- underdense amorphous InGaZnO₄ of density 5.53 g/cm³, In atom (neighbours O at 2.09, 2.10, 2.17, 2.21, 2.32 and 2.40 Å; nearest metal Zn at 3.06 Å; 7.09 Å from the defect) at an O vacancy holding one H (charge 0; as H on metal; the missing O was bonded to 1 In, 2 Ga and 1 Zn; nearest metals Ga at 1.8 Å, In at 2.5 Å, Ga at 2.6 Å, Zn at 2.6 Å and Zn at 3.3 Å): HSE06 on r2SCAN geometries (remark: not checked against measurements; a learned potential made the glass; it may ionize in a larger cell; this method's Ga and In couplings were 30 to 70% too small in two measured radicals; the isotropic part lacks core polarization; this form is never the stable one in HSE06) isotropic hyperfine constant A_iso of ¹¹⁵In 43.5 MHz, ¹¹⁵In HFCC (smallest-magnitude principal component) 43.0 MHz, principal value of A(¹¹⁵In) with the second-largest magnitude 43.2 MHz, strongest principal hyperfine coupling to the indium-115 nucleus 44.3 MHz
- a 3-atom Pd cluster on bare TiN(100), lowest form found, unreacted with the surface: r2SCAN+rVV10 (remark: this method missed its lab check; the program warned about an electronic state) energy gain per atom on clustering of isolated adatoms (positive if clustering is favorable) 0.48 eV, energy to remove one atom from the cluster as an isolated adatom 0.80 eV
- bond cleavage in gaseous CdF₂⁻ yielding CdF⁻ and a neutral F atom: ωB97M-V//ωB97X-D3(BJ) (remark: not checked against measurements) D(0 K) 3.70 eV
- amorphous multicomponent oxide with In, Ga and Zn cations in a mole ratio of 2:1:3, In atom (bonded to 6 O; 3.94 Å from the defect) at interstitial H (charge -1; as H on metal; nearest metals Zn at 1.6 Å, Zn at 1.9 Å, Zn at 2.8 Å, Zn at 3.0 Å and In at 3.1 Å): LAK on r2SCAN geometries (remark: such values missed their lab check, which had only other elements; a learned potential made the glass; the structure isn't a minimum in HSE06; usually not the lowest form at this charge) C_Q(¹¹⁵In) 195 MHz